Calculated properties

Q: What does r2SCAN meta-GGA give for Na4KH5 (space group No. 166)?
A: The ΔE_f is -0.26 eV per atom.

Q: What does DFT (PBEsol) give for LaZnAsN (space group No. 160)?
A: The ΔE_f is -0.74 eV per atom.

Task: estimate the HSE06 hybrid DFT result for WMoRu5Ir (space group No. 38) (remark: doubtful: it includes the strain energy of another functional's geometry).
Answer: ΔE_f -0.18 eV per atom

Q: What does r2SCAN meta-GGA give for MgZn5GeO8 (space group No. 71)?
A: The ΔE_f is -1.80 eV per atom.

Q: What does DFT-LDA give for Ge5SiC2 (space group No. 160)?
A: The ΔE_f is 0.53 eV per atom.

Task: estimate the DFT-LDA result for In2PSb (space group No. 12) (remark: doubtful: it includes the strain energy of another functional's geometry).
Answer: ΔE_f -0.01 eV per atom

Task: estimate the MACE-MPA-0+D3(BJ) (machine-learned potential) result for Sc2GeSe4 (space group No. 166).
Answer: ΔE_f -0.65 eV per atom

Task: estimate the r2SCAN+rVV10 result for BiInSe3 (space group No. 160).
Answer: ΔE_f -0.55 eV per atom

Q: What does r2SCAN meta-GGA give for Ag2LiInBr2Cl4 (space group P1)?
A: The ΔE_f is -1.16 eV per atom.

Task: estimate the RPA@r2SCAN result for HfSH2 (space group R3m).
Answer: ΔE_f -0.98 eV per atom

Task: estimate the RPA@r2SCAN result for SnPbHgO2Cl2 (space group No. 8).
Answer: ΔE_f -1.10 eV per atom

Task: estimate the PET-MAD-S 1.6 (machine-learned potential) result for SrCa2PbSe4 (space group P2/m).
Answer: ΔE_f -1.92 eV per atom

Task: estimate the DFT-LDA result for ZrMgSi (space group No. 187).
Answer: ΔE_f -0.29 eV per atom

Q: What does PET-OMAD-S (machine-learned potential) give for Ta2Ag (space group No. 139)?
A: The ΔE_f is 0.17 eV per atom.

Task: estimate the MACE-MPA-0 (machine-learned potential) result for Sr4ZnCdP2As2 (space group No. 6).
Answer: ΔE_f -0.88 eV per atom

Q: What does vdW-DF2 give for RhZn2In (space group I-4m2)?
A: The ΔE_f is -0.12 eV per atom.

Q: What does r2SCAN+D3(BJ)-ATM give for Cd2Zn5S7 (space group No. 160) (remark: doubtful: it includes the strain energy of another functional's geometry)?
A: The ΔE_f is -0.95 eV per atom.

Task: estimate the DFT (PBEsol) result for Sc2S2Te (space group No. 71).
Answer: ΔE_f -1.72 eV per atom

Q: What does PET-MAD-S 1.6 (machine-learned potential) give for TiRuAl2 (space group F-43m)?
A: The ΔE_f is -0.62 eV per atom.

Task: estimate the rev-vdW-DF2 result for BaRuCdH6 (space group No. 8).
Answer: ΔE_f -0.26 eV per atom

Task: estimate the DFT-LDA result for Cd6SeTe5 (space group No. 156).
Answer: ΔE_f -0.38 eV per atom

Task: estimate the DFT (PBEsol) result for PtAg5 (space group No. 189).
Answer: ΔE_f 0.01 eV per atom

Q: What does r2SCAN meta-GGA give for Al2AsSb (space group No. 160)?
A: The ΔE_f is -0.41 eV per atom.

Q: What does HSE06 hybrid DFT give for NiCu3Mg2 (space group No. 164)?
A: The ΔE_f is 0.18 eV per atom.

Task: estimate the rev-vdW-DF2 result for Ta4W4TiRu (space group No. 2) (remark: doubtful: it includes the strain energy of another functional's geometry).
Answer: ΔE_f -0.11 eV per atom

Q: What does HSE06 hybrid DFT give for BaAu (space group No. 194)?
A: The ΔE_f is -0.60 eV per atom.

Q: What does r2SCAN+rVV10 give for PtTeO3 (space group No. 11)?
A: The ΔE_f is -0.77 eV per atom.

Q: What does AM05 give for Mg2Zn3Se5 (space group R3m) (remark: doubtful: it includes the strain energy of another functional's geometry)?
A: The ΔE_f is -0.86 eV per atom.

Task: estimate the rVV10 result for VWSe3Te (space group No. 156).
Answer: ΔE_f -0.43 eV per atom

Q: What does r2SCAN+D3(BJ) give for GaSbO4 (space group P21/c)?
A: The ΔE_f is -1.84 eV per atom.

Q: What does GAM give for Pb5SSe4 (space group No. 12)?
A: The ΔE_f is -0.45 eV per atom.

Q: What does HSE06 hybrid DFT give for MgCd2ZnTe4 (space group No. 111) (remark: doubtful: it includes the strain energy of another functional's geometry)?
A: The ΔE_f is -0.70 eV per atom.